Calculated properties

- Pt2AuCu (space group No. 99): r²SCAN-L density of states within about 0.2 eV of the Fermi energy 0.850 states/eV per atom, Fermi velocity averaged over the Fermi surface 4.135 10⁵ m/s
- HfTaIr2 (space group No. 6): r²SCAN density of states within about 0.2 eV of the Fermi energy 0.533 states/eV per atom, Fermi velocity averaged over the Fermi surface 4.190 10⁵ m/s, direction-averaged ω_p 4.202 eV, direction-averaged ρλ 13.97 10⁻¹⁶ Ω m²
- ilmenite-type ZnTiO3: HSE formation energy -2.5 eV atom⁻¹ [expt.: formation enthalpy -309.1 kcal/mol (298 K)]
- YSeH (space group P63/mmc): HSE computed electronic band gap 2.8 eV
- BaSc2HfO6 (space group No. 146): HSE06+BSE E_b (lowest direct exciton) 0.772 eV, lowest bright exciton energy 5.240 eV, refractive index at λ = 589 nm from the Bethe–Salpeter equation 2.218
- Al3GaS2Se4 (space group No. 8): GGA-PBEsol ε(0) 8
- Ca2PbSe3 (space group P-3m1): WC formation energy -1.5 eV atom⁻¹
- BaSr3Mg2As4 (space group No. 8): mBEEF mean atomic volume 30 A^3/atom